First-principles data

vanadium diselenide contact to 1L bismuth oxybromide
functional: r2SCAN+rVV10
unrelaxed interfacial cleavage energy: 0.231 J/m²
interfacial separation d_int: 3.44 Å
work function Φ of the contact: 5.221 eV
change in vacuum level upon adsorption of the 2D material: -0.078 eV

Ti₃C₂Cl₂ contact to 1L tin selenide
functional: r2SCAN+rVV10
unrelaxed interfacial cleavage energy: 0.275 J/m²
interfacial separation d_int: 3.368 Å
work function Φ of the contact: 4.519 eV
change in vacuum level upon adsorption of the 2D material: 0.004 eV

monolayer InSe on TiN(110)
functional: r2SCAN+rVV10
remark: the sheet didn't stay whole
unrelaxed interfacial cleavage energy: 2.216 J/m²
interfacial separation d_int: 2.424 Å
work function Φ of the contact: 3.066 eV
change in vacuum level upon adsorption of the 2D material: 1.719 eV

monolayer PdSe2 on Sn(101)
functional: r2SCAN+rVV10
unrelaxed interfacial cleavage energy: 0.555 J/m²
interfacial separation d_int: 2.601 Å
work function Φ of the contact: 4.215 eV
change in vacuum level upon adsorption of the 2D material: 0.319 eV

ruthenium(101̄0) contact to 1L molybdenum diselenide
functional: r2SCAN+rVV10
unrelaxed interfacial cleavage energy: 1.519 J/m²
interfacial separation d_int: 2.262 Å
work function Φ of the contact: 4.828 eV
change in vacuum level upon adsorption of the 2D material: -0.243 eV

monolayer GaS on Pb(100)
functional: r2SCAN+rVV10
unrelaxed interfacial cleavage energy: 0.262 J/m²
interfacial separation d_int: 3.474 Å
work function Φ of the contact: 3.937 eV
change in vacuum level upon adsorption of the 2D material: 0.064 eV

graphite contact to 1L zirconium disulfide
functional: r2SCAN+rVV10
unrelaxed interfacial cleavage energy: 0.309 J/m²
interfacial separation d_int: 3.358 Å
work function Φ of the contact: 4.349 eV
change in vacuum level upon adsorption of the 2D material: 0.963 eV

monolayer GaTe on W(110)
functional: r2SCAN+rVV10
unrelaxed interfacial cleavage energy: 1.310 J/m²
interfacial separation d_int: 2.58 Å
work function Φ of the contact: 4.930 eV
change in vacuum level upon adsorption of the 2D material: -0.688 eV

monolayer ZrS2 on Cu(100)
functional: r2SCAN+rVV10
unrelaxed interfacial cleavage energy: 1.215 J/m²
interfacial separation d_int: 2.125 Å
work function Φ of the contact: 4.680 eV
change in vacuum level upon adsorption of the 2D material: 0.572 eV

monolayer MoSi2N4 on HfSiS
functional: r2SCAN+rVV10
unrelaxed interfacial cleavage energy: 0.317 J/m²
interfacial separation d_int: 3.277 Å
work function Φ of the contact: 4.746 eV
change in vacuum level upon adsorption of the 2D material: -0.081 eV

monolayer ZrS2 on Mo(111)
functional: r2SCAN+rVV10
remark: the sheet didn't stay whole
unrelaxed interfacial cleavage energy: 2.465 J/m²
interfacial separation d_int: 1.628 Å
work function Φ of the contact: 4.033 eV
change in vacuum level upon adsorption of the 2D material: 1.192 eV

vanadium disulfide contact to 1L WSSe (S side down)
functional: r2SCAN+rVV10
unrelaxed interfacial cleavage energy: 0.343 J/m²
interfacial separation d_int: 3.144 Å
work function Φ of the contact: 5.686 eV
change in vacuum level upon adsorption of the 2D material: -0.933 eV

titanium(101̄0) contact to 1L zirconium diselenide
functional: r2SCAN+rVV10
remark: the sheet didn't stay whole
unrelaxed interfacial cleavage energy: 2.990 J/m²
interfacial separation d_int: 1.607 Å
work function Φ of the contact: 4.009 eV
change in vacuum level upon adsorption of the 2D material: 1.098 eV

indium(101) contact to 1L bismuth telluride
functional: r2SCAN+rVV10
unrelaxed interfacial cleavage energy: 0.455 J/m²
interfacial separation d_int: 3.098 Å
work function Φ of the contact: 3.937 eV
change in vacuum level upon adsorption of the 2D material: 0.333 eV

monolayer h-BN on Zr(10-10)
functional: r2SCAN+rVV10
unrelaxed interfacial cleavage energy: 1.077 J/m²
interfacial separation d_int: 2.431 Å
work function Φ of the contact: 3.724 eV
change in vacuum level upon adsorption of the 2D material: -0.763 eV

copper(111) contact to 1L bismuth oxybromide
functional: r2SCAN+rVV10
unrelaxed interfacial cleavage energy: 0.412 J/m²
interfacial separation d_int: 2.821 Å
work function Φ of the contact: 5.002 eV
change in vacuum level upon adsorption of the 2D material: -0.555 eV